DFT results

Compound & Space group & Method & Result & lab value \\
\hline
KNbN$_{2}$ & P3$_{1}$21, trigonal & r²SCAN & ρ 3.66 g/cm³; decomposition energy (negative if stable) 105 meV atom⁻¹; energy of cohesion 5.12 eV per atom & - \\
Sc$_{2}$GaO & P6$_{3}$/mmc, hexagonal & r²SCAN & ρ 4.76 g/cm³; energy of cohesion 5.30 eV per atom; D(E$_{F}$) 0.341 per eV per atom & - \\
SrLu$_{2}$Hf$_{4}$S$_{12}$ & C2/m, monoclinic & r2SCAN+rVV10 & ρ 5.53 g/cm³; decomposition energy (negative if stable) 20 meV atom⁻¹; energy of cohesion 5.96 eV per atom & - \\
Tl2WO6 & P2/c & r2SCAN+U & ρ 9.68 g/cm³; decomposition energy (negative if stable) 33 meV atom⁻¹ & - \\
K$_{4}$PtIn$_{2}$ & P$\bar{3}$m1, trigonal & r2SCAN+rVV10 & ρ 2.84 g/cm³; decomposition energy (negative if stable) 52 meV atom⁻¹; energy of cohesion 2.36 eV per atom; D(E$_{F}$) 0.58 per eV per atom & - \\
Pd$_{3}$Hg & P6$_{3}$/mmc, hexagonal & r²SCAN & ρ 13.35 g/cm³; decomposition energy (negative if stable) 22 meV atom⁻¹; energy of cohesion 3.34 eV per atom; D(E$_{F}$) 1.06 per eV per atom & - \\
Zn$_{3}$WO$_{6}$ & R3, rhombohedral & r2SCAN+rVV10 & ρ 7.45 g/cm³; decomposition energy (negative if stable) 50 meV atom⁻¹; energy of cohesion 4.98 eV per atom & - \\
KEuCo$_{4}$P$_{4}$ & Cmmm, orthorhombic & r²SCAN & ρ 5.58 g/cm³; decomposition energy (negative if stable) 34 meV atom⁻¹; energy of cohesion 4.26 eV per atom; D(E$_{F}$) 0.53 per eV per atom & - \\
spinel hafnium(IV) nitride & - & r²SCAN & ρ 10.63 g/cm³; decomposition energy (negative if stable) 22 meV atom⁻¹; energy of cohesion 7.36 eV per atom & Hf3N4 (cubic (c-Hf3N4), I-43d): density 13.06 g/cm³ \\
Chevrel-phase lanthanum molybdenum sulfide & - & r²SCAN & ρ 5.71 g/cm³; decomposition energy (negative if stable) -62 meV atom⁻¹; energy of cohesion 5.21 eV per atom; D(E$_{F}$) 0.46 per eV per atom & - \\
Ca$_{7}$HgO$_{8}$ & Fm$\bar{3}$m, cubic & r²SCAN & ρ 4.57 g/cm³; decomposition energy (negative if stable) 34 meV atom⁻¹; energy of cohesion 5.22 eV per atom & - \\
LiWN$_{2}$ & P6$_{3}$/mmc, hexagonal & r²SCAN & ρ 9.46 g/cm³; decomposition energy (negative if stable) 108 meV atom⁻¹; energy of cohesion 5.47 eV per atom; D(E$_{F}$) 0.44 per eV per atom & - \\
Nb$_{3}$VO$_{10}$ & C2/c, monoclinic & r²SCAN & ρ 4.26 g/cm³; energy of cohesion 6.51 eV per atom & - \\
YNb$_{3}$O$_{6}$ & P6$_{3}$22, hexagonal & r²SCAN & ρ 6.03 g/cm³; decomposition energy (negative if stable) -26 meV atom⁻¹; energy of cohesion 7.02 eV per atom & - \\
Al$_{3}$S$_{4}$Cl & C2, monoclinic & r²SCAN & ρ 2.15 g/cm³; decomposition energy (negative if stable) 95 meV atom⁻¹; energy of cohesion 4.23 eV per atom & - \\
CsY$_{2}$AsTe$_{2}$ & P$\bar{3}$m1, trigonal & r2SCAN+rVV10 & ρ 5.34 g/cm³; decomposition energy (negative if stable) 39 meV atom⁻¹; energy of cohesion 4.61 eV per atom & - \\
Ni7In4Sn3 & P6/m & r²SCAN & ρ 8.57 g/cm³; decomposition energy (negative if stable) 27 meV atom⁻¹; energy of cohesion 3.92 eV per atom; D(E$_{F}$) 0.56 per eV per atom & - \\
La$_{2}$ThScNi$_{4}$ & Pm, monoclinic & r²SCAN & ρ 7.96 g/cm³; decomposition energy (negative if stable) 16 meV atom⁻¹; energy of cohesion 4.90 eV per atom; D(E$_{F}$) 0.97 per eV per atom & - \\
MgHgIn$_{4}$Se$_{8}$ & R3m, rhombohedral & r2SCAN+rVV10 & ρ 6.00 g/cm³; decomposition energy (negative if stable) 14 meV atom⁻¹; energy of cohesion 3.22 eV per atom & - \\
Ta$_{14}$AuS$_{2}$ & R$\bar{3}$, rhombohedral & r²SCAN & ρ 15.80 g/cm³; decomposition energy (negative if stable) 3 meV atom⁻¹; energy of cohesion 7.39 eV per atom; D(E$_{F}$) 0.68 per eV per atom & - \\
Cu$_{24}$As$_{7}$S$_{32}$I & Cm, monoclinic & r2SCANh & ρ 4.53 g/cm³; decomposition energy (negative if stable) 49 meV atom⁻¹ & - \\
PbCd$_{7}$Cl$_{12}$F$_{6}$ & P312, trigonal & r²SCAN & ρ 4.33 g/cm³; decomposition energy (negative if stable) 20 meV atom⁻¹; energy of cohesion 2.86 eV per atom & - \\
aluminum arsenide (AlAs) & - & r²SCAN & ρ 3.70 g/cm³; decomposition energy (negative if stable) -631 meV atom⁻¹ & density 3.76 g/cm³ (zincblende, calculated from lattice parameter) \\
Nb$_{5}$Ga$_{2}$C$_{4}$ & P6$_{3}$/mmc, hexagonal & r²SCAN & ρ 7.38 g/cm³; decomposition energy (negative if stable) 10 meV atom⁻¹; energy of cohesion 6.79 eV per atom; D(E$_{F}$) 0.46 per eV per atom & - \\